First-principles data

Formula & Space group & System & Theory & Remark & Result \\
\hline
interstitial H in amorphous In-Ga oxide (In:Ga = 3:1) & - & 180-atom sample no. 5 & HSE06 (relaxed in HSE06) & a learned potential made the glass; not checked against measurements; the RPA puts such levels lower in energy & energy below the CB edge at which the formation energies of the most stable +1 site and the most stable -1 site cross (hydride only for charge -1) -1.24 eV; E$_C$ − ε(+1/-1) with each charge state at its lowest-energy site -0.80 eV \\
TiSi$_2$ & Fddd & cleavage along the (011) plane, C54 structure, axes b < a < c, cut between atomic planes 2.08 Å apart, with Ti and Si outermost on both sides & DFT-r2SCAN & r2SCAN probably overstates the clean faces' magnetism & maximum atomic moment m$_{max}$ at a rigid cleavage opening of 2.6 Å 0.20 Bohr magnetons; maximum atomic moment m$_{max}$ at a rigid cleavage opening of 3.6 Å 0.22 Bohr magnetons; maximum local magnetic moment at large rigid separation 0.22 Bohr magnetons \\
aqueous-phase scission of the Si-C linkage by HF with H$_3$O⁺ in the SiF$_3$-CH$_3$ cluster representing a low-κ organosilicate dielectric & - & 3 further explicit waters, etchant at 1 mol/L, its parts already together, associative path & PBE0-D3(BJ)/SMD//B3LYP-D4 & this method missed its lab check & reactant-complex free energy at 25 °C, referenced to the free reactants 31.5 kJ/mol; ΔG of TS1 for Si-F bond formation at 25 °C with respect to the separate reactants 57.8 kJ/mol; ΔG$_{IM}$ relative to the sum of the isolated reactants (adduct intermediate, T = 25 °C) 51.9 kJ/mol; Gibbs energy of the second transition state relative to the separated reactants (Si-O forms, Si-C breaks and H transfer, 25 °C) 152.6 kJ/mol; relative Gibbs energy of the post-reaction complex (25 °C, separated reactants as zero) -32.9 kJ/mol \\
β-Si3N4(0001) with 6.0 NH2 and 6.0 NH per nm² & - & reaction N-H* + HfCl4 → N-HfCl3* + HCl (first ligand exchange), 1.50 nm² cell & rev-vdW-DF2//r²SCAN+rVV10 & not checked against measurements & net reaction energy including product desorption, from separated reactants to separated products -0.03 eV; overall reaction energy at the best site found, separated reactants to separated products -0.51 eV; pre-desorption reaction energy, from separated reactants to adsorbed products -0.43 eV; energy needed to release the adsorbed product into the gas phase 0.39 eV \\
mixed-dimer (2×4) reconstruction of otherwise bare GaP(001) & - & reaction H* + H* → H2(g) (recombinative desorption) at the two atoms of one dimer (Ga-H and P-H), 2.36 nm² cell & HSE06-D3(BJ)//r²SCAN+rVV10 & not checked against measurements; the surface rearranged as it relaxed & energy of reaction to the separated products 0.61 eV; energy change of reaction up to the adsorbed products 0.53 eV; energy needed to release the adsorbed product into the gas phase 0.08 eV \\
uncovered (110) face of molybdenum & - & surface Mo atom (bonded to 10 Mo, and to Cl and Al of the adsorbate; 0.1 Å above the adsorbate-free surface's top heavy atom) beside intact adsorbed AlCl3, coverage 0.89 per nm² & r²SCAN ΔSCF on r²SCAN+rVV10 geometries & its lab check passed, but had no case like this; at best metastable, as a reacted form is lower & Mo 3d5/2 core-level binding energy (CLBE, Fermi-level reference, aligned to one measured peak) 227.89 eV; Mo 3d5/2 binding energy shift relative to the substrate peak 0.00 eV; initial-state part of BE(Mo 3d5/2) − BE(substrate Mo 3d5/2) 0.14 eV; final-state relaxation term in BE(Mo 3d5/2) − BE(substrate Mo 3d5/2) -0.14 eV \\
InF$_3$ surface with (01$\bar{1}$2) orientation & - & ligand transfer F* + HCl → Cl* + HF, which hands Cl to a top In atom (originally bonded to 6 F), 1.17 nm² cell & rev-vdW-DF2//r²SCAN+rVV10 & r2SCAN+rVV10 missed its lab check on barriers & energy barrier from the adsorbed state 0.05 eV; E$_{TS}$ − E$_{separated}$ reactants -0.25 eV; reverse activation energy from the adsorbed products 0.71 eV; overall activation energy with desorption included, taken as the largest climb from any state to a later one 0.62 eV \\
electron-impact fragmentation of GeCl$_3$(NiPr$_2$) gas into the cation GeCl$_2$(NiPr$_2$)⁺ and the atomic anion Cl⁻ & - & - & ωB97M-V//ωB97X-D3(BJ) & not checked against measurements & thermodynamic energy threshold E$_{thr}$ at 0 K 7.29 eV \\
Y,Ta-codoped polar orthorhombic ZrO$_2$ (Pca2₁) with 6.25% Y and 6.25% Ta on the cation sites & - & (001) film at +2% biaxial strain, one quasi-random Zr28Y2Ta2O64 cell & r²SCAN+rVV10 & - & Born effective charge Z* of Y (average) 4.02 e; Born effective charge Z* of Zr (average) 5.37 e; Born effective charge Z* of Ta (average) 6.26 e; Born effective charge Z* of O (average) -2.67 e \\
a 2-atom W cluster on α-cristobalite SiO2(101) with 4.9 single silanols per nm² & - & unreacted with the surface & HSE06+D3(BJ)//r²SCAN+rVV10 & the same calculation in r2SCAN+rVV10 missed its lab check; may include a change of the surface itself; rests on an intact structure that is metastable against reacting with the surface & energy of the heaped or upright form less the flat-lying form -0.26 eV \\
gas-phase EI fragmentation RuOF$_4$ + e⁻ → [RuOF$_3$]⁺ + F + 2e⁻ & - & - & ωB97M-V//ωB97X-D3(BJ) & not checked against measurements & thermodynamic energy threshold E$_{thr}$ at 0 K 13.91 eV \\
isolated neutral S–Tc atom pair & - & lowest electronic state found, positive if the Tc end is positive & scalar-relativistic r²SCAN & - & permanent dipole moment (PDM) at R = 1.2 Å -0.84 D; permanent dipole moment (PDM) at R = 1.3 Å -0.53 D; permanent dipole moment (PDM) at R = 1.4 Å 0.00 D; permanent dipole moment (PDM) at R = 1.5 Å 0.38 D; permanent dipole moment (PDM) at R = 1.6 Å 1.72 D; permanent dipole moment (PDM) at R = 1.8 Å 2.64 D \\
HfZrO4 & Pc & N on O's site next to Si on Hf's site, an ordered alloy, in its lowest form at each charge & DFT-HSE06 & the supercell may bias an open shell's anisotropy; a charge isn't stable at this strain; not checked against measurements & change in charged-state formation energy at E$_F$ = VBM, q = +2, hydrostatic ΔV/V = -1.5% 47 meV; strain-induced shift in formation energy for charge state q = +2 with E$_F$ at the valence band maximum, uniaxial stress along [100], ε = -1% 102 meV \\
H-terminated Si(100)-(2×1) (one H per dimer atom) & - & C atom (in C4H9O; bonded to 2 H and 2 C; one of 2 alike) of reacted butanal (turned into C4H9O (with H from the slab, on Si)), coverage 0.85 per nm² & r²SCAN on r²SCAN+rVV10 geometries & other products may be lower & ground-state q$_{Bader}$(C) 0.03 e; final-state partial charge on C from Bader analysis, including the charge of the core hole -1.08 e; gain in QTAIM electron population of the adsorbate due to the core hole (exaggerates the charge transfer) 0.10; spread of the C 1s initial-state shifts across like atoms (highest minus lowest) 0.11 eV \\
fluorinated α-Al2O3(0001), with 15.3 bridging F per nm², after adsorbing 5.8 HF per nm² & - & 1.37 nm² cell & r²SCAN+rVV10 & a rebuilt layer, which a real surface needn't reach; from a provisional projection & mean ICOHP prior to modification of the retained back-bonds to F and O neighbours, for surface Al later bound to 1 newly introduced F -4.71 eV; mean back-bond ICOHP after the modification step for surface aluminum bearing 1 added F (intact bonds to fluorine and oxygen only) -5.08 eV \\
AlF$_3$ in the amorphous phase & - & reaction AlCl* + F* + SiCl4(g) → AlCl2* + SiFCl3(g) at a top Al atom (originally bonded to 5 F), 1.39 nm² cell & RPBE//r²SCAN+rVV10 & not checked against measurements; one site of one small amorphous model & energy change on ligand uptake 0.03 eV \\
reaction of [Cu(H$_2$O)$_4$]⁺ with C$_5$H$_8$NO$_2$⁻ in water yielding dissolved [Cu(C$_5$H$_8$NO$_2$)(H$_2$O)] plus 3 H$_2$O & - & ligand, in any protonation state: L-prolinate & r²SCAN-D4/SMD//B3LYP-D4 with no outer waters & the same calculation in ωB97M-V/SMD missed its lab check; the method's mean absolute error on like measurements is 8.8 log units & log₁₀ K$_{bind}$ (25 °C) 12.7 \\
layer of C adatoms on the N-terminated ε-TaN(10$\bar{1}$1) surface & - & 1.12 nm² cell & optB88-vdW//rev-vdW-DF2 & not checked against measurements; lies above a mixture of thinner and denser layers in rev-vdW-DF2 & average formation energy per adsorbate at a coverage of 4.5 nm⁻², relative to gas-phase CH$_4$ and H$_2$ 2.23 eV; average formation energy per adsorbate at a coverage of 5.4 nm⁻², relative to gas-phase CH$_4$ and H$_2$ 2.38 eV \\
gas-phase dissociative electron attachment e⁻ + MoO(NMe2) → MoO⁻ + NMe2 & - & - & CCSD(T)//ωB97X-D3(BJ) & not checked against measurements; some of this molecule's thresholds have a large triples correction; a ground state's spin is unsure & thermodynamic energy threshold E$_{thr}$ at 0 K 2.50 eV \\
amorphous indium zinc oxide with an atomic In:Zn ratio of 2:1 & - & O atom (bonded to 2 In and 1 Zn at 1.89 to 2.09 Å), defect-free, quenched sample 2 & HSE06 on r²SCAN geometries & such values missed their lab check; a learned potential made the glass & oxygen-17 quadrupolar coupling C_Q 5.45 MHz \\
amorphous InGaZnO_x (In/Ga/Zn molar ratio 3/1/2) & - & O atom (bonded to 3 In and 1 Zn; 2.91 Å from the defect) at an O vacancy (charge 0; the missing O was bonded to 1 In, 1 Ga and 2 Zn; nearest metals Ga at 1.7 Å, In at 1.9 Å, Zn at 2.4 Å, Zn at 2.9 Å and Zn at 2.9 Å) & HSE06 on r²SCAN geometries & such values missed their lab check; a learned potential made the glass; includes a lasting rearrangement of the glass & oxygen-17 quadrupolar coupling C_Q 2.72 MHz \\
Sc,Ta-codoped polar orthorhombic ZrO$_2$ (Pca2₁) with 3.12% Sc and 3.12% Ta on the cation sites & - & stress-free, one quasi-random Zr30ScTaO64 cell & r²SCAN+rVV10 & - & effective coordination number of Sc 6.7; mean bond distance of Sc to its bonded neighbours 2.164 Å; effective coordination number of Zr 6.7; mean bond distance of Zr to its bonded neighbours 2.145 Å; effective coordination number of Ta 6.6; mean bond distance of Ta to its bonded neighbours 2.045 Å \\
a bilayer of MoSSe (S-Mo-Se from the bottom) on WSe2 in AbA CbC stacking & - & sites lettered from the bottom, anions in capitals, strained to a common lattice & HSE06 on r²SCAN+rVV10 geometries & not checked against measurements & computed band gap 0.94 eV \\
cubic Y2O3 & Ia-3 & interstitial W & G0W0 from r²SCAN + r²SCAN relaxation energies & a lower state may be missing; spin-orbit coupling matters here, and is left out; less sure for a partly filled d or f shell; the host's gap may be too narrow; not converged with the cell's size; not checked against measurements & (+/0) thermodynamic transition level above the valence band edge 4.49 eV \\
gas-phase dissociative ionization e⁻ + Co(CO)2(NO)(NCMe) → Co(CO)(NO)(NCMe)⁺ + CO + 2 e⁻ & - & NCMe: acetonitrile & r²SCAN-D4//ωB97X-D3(BJ) & not checked against measurements & thermodynamic energy threshold E$_{thr}$ at 0 K 8.41 eV \\
Ir & Fm$\bar{3}$m & freestanding 1.11-nm-thick (111)-oriented thin film, 5 atomic layers, 300 K, current along [10-1] & RPBE on rescaled r²SCAN geometries & not checked against measurements & G$_{ball}$/W (ΔE$_F$ = -0.2 eV) 26.6 G₀/nm; G$_{ball}$/W (ΔE$_F$ = -0.1 eV) 27.4 G₀/nm; G$_{ball}$/W (ΔE$_F$ = +0.1 eV) 25.7 G₀/nm; G$_{ball}$/W (ΔE$_F$ = +0.2 eV) 23.6 G₀/nm \\
AlMe2Cl on clean Ni(100) & - & coverage 1.04 per nm², reacted: split into AlCH3 (on Ni), CH3 (on Ni) and Cl (on Ni), 1 Al-C and 1 Al-Cl bonds opened & r²SCAN+rVV10 & this method missed its lab check; counts from the monomer, though the vapour can be largely dimers; other products may be lower & E$_{ads}$ for reactive adsorption from the gas phase (negative if exothermic) -3.05 eV \\
pristine (111) face of Cu$_2$O & - & ordered monolayer of the alcohol C18H38O (R-OH → RO* + H*, R = octadecyl, H* on a surface anion), 4.84 molecules per nm², 3 per cell & rev-vdW-DF2 & this kind of calculation missed its lab check; a non-stoichiometric surface may be more stable; not every molecule is bonded to the surface; protons moved, so the layer isn't quite the equation's product; includes a rearrangement of the surface & molecular layer thickness, taken as the vertical distance from the uncoated surface's top atom to the layer's top atom, H not counted 20.6 Å \\
addition channel of the gas-phase MoOCl$_3$ + SiH$_4$ reaction leading to Mo(SiH$_3$)(OH)Cl$_3$ & - & - & ωB97X-D3(BJ) & - & Hirshfeld charge at the Mo center of the product 0.61 e \\
Ru(0001), with a quarter layer of O in hcp hollows (2×2) & - & C atom (bonded to 3 H and Si; C-Si 1.89 Å) of intact adsorbed SiMe3(NEt2), coverage 0.99 per nm² & r²SCAN on r²SCAN+rVV10 geometries & - & ground-state q$_{Bader}$(C) -0.74 e; final-state partial charge on C from Bader analysis, including the charge of the core hole -1.46 e; gain in QTAIM electron population of the adsorbate due to the core hole (exaggerates the charge transfer) 0.37 \\
hydrolytic cleavage of the Si–H bond in SiH$_2$(SiH$_3$)-H (a cluster representing silicon) in liquid water & - & 3 further explicit waters, in pure water, direct path with no adduct & PBE0-D3(BJ)/SMD//B3LYP-D4 & this method missed its lab check & reactant-complex free energy at 25 °C, referenced to the free reactants 18.6 kJ/mol; ΔG‡ vs. separated reactants (Si–O formation, Si–H cleavage, 4 H transfers, 25 °C) 119.1 kJ/mol; relative Gibbs energy of the post-reaction complex (25 °C, separated reactants as zero) -27.9 kJ/mol \\
tetragonal (P42/nmc) Hf0.5Zr0.5O2 with Sb on 6.25% of the cation sites and compensating vacancies on 1.56% of the O sites & - & stress-free, one quasi-random Hf15Zr15Sb2O63 cell & HSE06 on r²SCAN+rVV10 geometries & not checked against measurements; the tetragonal cell is distorted, and is tetragonal only on average & computed band gap (counting any defect levels) 4.09 eV \\